| Compound | Space group | Case | Theory | Result |
|---|---|---|---|---|
| SrAcGaTiO₆ | P4/nmm, no. 129 | (210) surface | DFT (r2SCAN) | surface energy per unit area 1.39 J/m2 |
| SrY₂Te₈Se₂ | P4̄m2, no. 115 | - | DFT (r2SCAN) | plasma energy along the a direction 8.61 eV; b-axis plasma frequency 8.61 eV; c-axis plasma frequency 0.24 eV; average in-plane plasma frequency (r2SCAN) 8.61 eV |
| Gd₂Y₂O₄TeCl₂ | I4/mmm, no. 139 | - | DFT (r2SCAN) | maximum atomic magnetic moment μ_max 6.85 μ_B; saturation magnetic polarisation J_s 0.00 T; energy advantage of parallel spin alignment over the best alternative arrangement -3 meV per magnetic atom |
| ScVC2 | P-6m2 | - | DFT (r2SCAN) | V/N 10.7 Å³ per atom |
| Sr₆CBi₂ | Fm3̄m, no. 225 | - | DFT (r2SCAN) | shear modulus G 22 GPa; modulus of elasticity in tension 52 GPa |
| Pb₇Bi₄Te₁₁Se₂ | P1̄, no. 2 | - | DFT (r2SCAN) | shear modulus G 19 GPa; modulus of elasticity in tension 46 GPa |
| Cs₃Ag | P6̄m2, no. 187 | (101̄1) surface | DFT (r2SCAN) | surface energy per unit area 0.11 J/m2 |
| YAu₂ | I4/mmm, no. 139 | - | DFT (r2SCAN) | compression modulus 108 GPa |